Simulation summary

- aqueous conversion of [Cd(C2H7NO)(H2O)4]²⁺ (octahedral, singlet, ligand bound by 1 alcohol OH and 1 amine N, protonated at coordinated alcohol O) to [Cd(C2H7NO)(H2O)3]²⁺ (trigonal bipyramidal, singlet, ligand bound by 1 alcohol OH and 1 amine N, protonated at coordinated alcohol O), balanced by liquid water; ligand, in any protonation state: ethanolamine: PBE0-D3(BJ)/SMD//B3LYP-D4 with no outer waters (remark: not checked against measurements) ΔG°(25 °C) 8.1 kJ/mol
- gas-phase reaction Sr(OH)2 → Sr(OH) + OH: a collision-limit estimate on ωB97M(2)//PBE0-D3(BJ) (remark: not checked against measurements) log10 of an upper bound on the high-pressure rate constant in s⁻¹ at 200 °C -30.3, log10 of an upper bound on the high-pressure rate constant in s⁻¹ at 300 °C -22.1, log10 of an upper bound on the high-pressure rate constant in s⁻¹ at 400 °C -16.3
- Ge(111):H, neutral Ga atom on Ge's site, lateral cell area of 1.25 nm²: HSE06-D3(BJ)//r2SCAN+rVV10 (remark: r2SCAN+rVV10 missed its lab check) segregation energy from the eighth atomic layer to the top atomic layer (negative if favourable) 0.23 eV, segregation energy from the eighth atomic layer to the second atomic layer (negative if favourable) 0.13 eV, segregation energy from the eighth atomic layer to the third atomic layer (negative if favourable) 0.03 eV, segregation energy from the eighth atomic layer to the fourth atomic layer (negative if favourable) 0.03 eV, segregation energy from the eighth atomic layer to the top atomic layer, with that site's H gone to the gas as ½ H2 (negative if favourable) 0.07 eV
- Si(100)-(2×1):Cl with one Cl per dimer atom, etch step (*Si)2(*SiCl)Si• + CCl4(g) → (*Si)2(*SiCl)SiCl + CCl3(g) (the dangling bond taking Cl from CCl4), 1.18 nm² slab model: rev-vdW-DF2//r2SCAN+rVV10 (remark: r2SCAN+rVV10 missed its lab check on barriers; no saddle was found; semilocal DFT tends to lower or remove radicals' barriers) effective activation energy E$_{a}$,eff (largest rise from any state to any subsequent state, desorption included) 0.25 eV
- SiC (P6$_{3}$mc, #186), 4H phase, sheared along [$\bar{1}$$\bar{1}$23] on (11$\bar{2}$2), remaining stresses zero: RPBE (remark: not checked against measurements) engineering shear strain at peak shear stress 31.5 %
- a-SiO$_{2}$ surface, OH coverage 4.1 nm⁻², reaction O-H* + (O)2GaMe* → (O)3Ga* + CH4 (later ligand exchange; following O-H* + GaMe3 → O-GaMe2* + CH4 and then O-H* + O-GaMe2* → (O)2GaMe* + CH4; the grafted Ga is bonded to two O of the surface), lateral cell area of 1.45 nm²: transition-state theory on r2SCAN+rVV10 (remark: this method missed its lab check on barriers; may be largely strain; one patch of a glass that a learned potential made) log10 k (k in s⁻¹) at 100 °C -16.8, log10 k (k in s⁻¹) at 200 °C -10.7, log10 k (k in s⁻¹) at 300 °C -6.7, log10 k (k in s⁻¹) at 400 °C -3.9
- reaction C6H6* → cyclo[CCHCHCHCHCH]* + H* on Si-terminated tetragonal MoSi2(112) precovered with 16.9 Si per nm², lateral cell area: 1.24 nm²: r2SCAN+rVV10//rev-vdW-DF2 (remark: the same calculation in rev-vdW-DF2 missed its lab check on clean surfaces' barriers; the surface itself rearranges; the layer rearranges into a lower form than its reference; the layer has a lower arrangement that the search missed; counts from the reactant's rearranged layer; the top may be too high, as its layer is in a higher form than the reactant's) E$_{a}$ from the adsorbed reactant 1.47 eV, reverse activation barrier from the separately adsorbed products 2.26 eV
- gaseous Hf(CH2tBu)Cl3: PBE0-D3(BJ) d(Hf-C), centre to ligand 2.167 Å, d(Hf-Cl), centre to ligand 2.318 Å, IAO atomic charge at the Hf center 1.28 e, atoms-in-molecules (AIM) charge of the central Hf atom 2.37 e
- fcc Cu, substitutional indium atom neighboring a copper vacancy, at the global minimum of its migration energy profile: r2SCAN (remark: the same calculation in PBEsol missed its lab check) relaxation volume ΔV$_{rel}$ 5.2 Å³
- Al$_{2}$Pt (Fm$\bar{3}$m, #225), O at a vacancy trap on the Al sublattice, O with 3 Al neighbors, one Pt vacates its site to form the antisite Pt_Al, incl. vacancy formation, μ_O from the H$_{2}$O/H$_{2}$ couple, μ_Al from pure Al: PBEsol on rescaled r2SCAN geometries (remark: not checked against measurements) energy of solution ΔE$_{sol}$ (ZPE not included) 2.43 eV, impurity solution energy after r2SCAN zero-point correction 2.20 eV
- bare Ru(0001) surface, reaction [C5H14NSi]* + Ru(EtCp)(NC4H4) → EtCp* + [C5H14NSi]Ru(NC4H4)* (Ru(EtCp)(NC4H4) = (ethylcyclopentadienyl)(pyrrolyl)ruthenium) at a full inhibitor layer of (dimethylamino)trimethylsilane (bound by SiMe3(NMe2) → SiC5H14N* + ½ H2; 1.9 per nm²), in-plane cell area 1.57 nm², pressure of the gas 10 Pa: transition-state theory on optB88-vdW//r2SCAN+rVV10 (remark: not checked against measurements; from a constrained structure, not a true saddle; with estimated vibrations) common logarithm of the forward reaction rate coefficient (per second, from the adsorbed state) at 250 °C -31.7
- bare Mo(110) surface, H2 adsorbed on a full inhibitor layer of hexafluoroacetylacetone (enol) (bound by Hhfac → C5HO2F6* + ½ H2; 2.6 per nm²), slab cell with a surface area of 1.54 nm²: transition-state theory on optB88-vdW//r2SCAN+rVV10 (remark: r2SCAN+rVV10 missed its lab check on layers' densities and losses) activation energy of non-dissociative desorption at 250 °C (Arrhenius) 0.22 eV, log10(k$_{des}$/s⁻¹) for molecular desorption at 150 °C 12.5, log10(k$_{des}$/s⁻¹) for molecular desorption at 250 °C 13.0
- amorphous ternary oxide containing indium and gallium in a mole ratio of 1 to 5, 12 In atoms, defect-free, melt-quenched sample 2: HSE06 on r2SCAN geometries (remark: such values missed their lab check, which had only other elements; a learned potential made the glass) mean abs(C_Q) of In-115 over all sites 244 MHz, magnitude of the ¹¹⁵In quadrupole coupling constant C_Q averaged over the 3 atoms with 5 O nearest neighbors 232 MHz, magnitude of the ¹¹⁵In quadrupole coupling constant C_Q averaged over the 9 atoms with 6 O nearest neighbors 248 MHz
- SiF3N(CH3)2 adsorbed on Si-terminated TaSi2(10-12): r2SCAN+rVV10//rev-vdW-DF2 (remark: the same calculation in rev-vdW-DF2 missed its lab check) ΔE$_{ads}$ (negative for stable adsorption) -0.64 eV, ΔE$_{form}$ against gas-phase CH$_{4}$, NH$_{3}$, SiH$_{4}$, HF and H$_{2}$ -3.30 eV
- amorphous TiO$_{2}$ with 4.1×10¹⁴ OH/cm², butanethiol adsorbed, slab cell with a surface area of 1.46 nm²: rev-vdW-DF2//r2SCAN+rVV10 (remark: not checked against measurements; one patch of a glass that a learned potential made) energy change on adsorption of the intact molecule (negative if bound) -0.98 eV
- aqueous equilibrium [Ce(H2O)8]³⁺ + NH3 ⇌ [Ce(NH3)(H2O)8]³⁺: PBE0-D3(BJ)/SMD//B3LYP-D4 with no outer waters (remark: the same calculation in ωB97M-V/SMD missed its lab check; the method's mean absolute error on like measurements is 8.8 log units) log10 of the stability constant at 25 °C -0.2